{"compound": "a-Al₂O₃ between two TiN(001) contacts (5.2 extra O/nm²)", "system": "N atom (bonded to 5 Ti at 2.07 to 2.20 Å; in the electrode's outer plane) in a stack", "method": "r²SCAN", "remark": "one small model of the interface; the stack has a lower, rebuilt form", "ground-state QTAIM charge of N [e]": -1.68}
{"compound": "antiferrodistortive SrTiO₃", "system": "titanium-site vacancy adjacent to hydrogen at an interstitial site, charge -3, atom: Sr with 12 O at 2.55 to 3.01 Å, 3.2 Å from the defect", "method": "PBEsol ΔSCF on r²SCAN geometries", "remark": "such values missed their lab check, which had only other elements", "Sr 3d XPS chemical shift relative to the defect-free host [eV]": 0.06}
{"compound": "Sb-substituted 3C-SiC (F-43m) at a doping level of 1.5×10²¹ atoms/cm³ (3.12% of Si lattice positions)", "system": "periodic array of neutral dopants, at the undoped r2SCAN lattice, no spin-orbit coupling", "method": "LAK on r²SCAN geometries", "remark": "the same calculation in HSE06 missed its lab check", "rigid-band electron optical effective mass of the undoped host at equal carrier density [m_e]": 0.379, "unscreened intraband plasma energy ħω_p of the dopant-free host with the Fermi level rigidly shifted to the same electron density [eV]": 2.34}
{"compound": "N substituting for O at the 180° domain wall on (100) in ferroelectric orthorhombic (Pca2_1) Hf₀.₅Zr₀.₅O₂", "system": "with the tetragonal pattern kept and the polar layers in register, cations ordered in planes that alternate along c, charge -1, defect at (0.25, 0.75, 0.25) of the non-polar parent's cell, 3-fold O site, one defect per 51 Å² of wall, wall moving with oxygen staying in its cation tetrahedron", "method": "r²SCAN+rVV10", "remark": "not checked against measurements; depends on the cell's width", "total barrier to moving the same area of domain wall with no defect present [eV]": 0.281}
{"compound": "gaseous InCl2(PH3)", "system": "name: dichloro(phosphine)indium", "method": "ωB97M-V without VV10//ωB97X-D3(BJ)", "net dipole moment [D]": 5.11}
{"compound": "C-type Y₂O₃", "system": "tantalum at an interstitial site", "method": "r²SCAN", "QTAIM charge of the Ta atom with the defect in the +5 charge state [e]": 2.89, "QTAIM charge of the Ta atom with the defect in the +4 charge state [e]": 2.54, "QTAIM charge of the Ta atom with the defect in the +3 charge state [e]": 2.07, "QTAIM charge of the Ta atom with the defect in the +2 charge state [e]": 1.54, "QTAIM charge of the Ta atom with the defect in the +1 charge state [e]": 1.22, "QTAIM charge of the Ta atom with the defect in the 0 charge state [e]": 0.92}
{"compound": "diamond cubic Si", "space_group": "Fd-3m", "system": "Ge on Si's site, neutral", "method": "PBEsol (partly with r²SCAN force constants) + T-matrix and Boltzmann transport", "remark": "the same calculation in r2SCAN missed its lab check", "critical defect concentration for a 10% drop in κ_L at 300 K [cm⁻³]": 1.1e+19, "critical defect concentration for a 50% drop in κ_L at 300 K [cm⁻³]": 2.6e+20}
{"compound": "the gas-phase dissociative ionization e⁻ + MoCl4(OH) → MoCl4 + OH⁺ + 2 e⁻", "method": "r²SCAN-D4//ωB97X-D3(BJ)", "remark": "not checked against measurements", "reaction threshold energy from thermochemistry at 0 K [eV]": 15.65}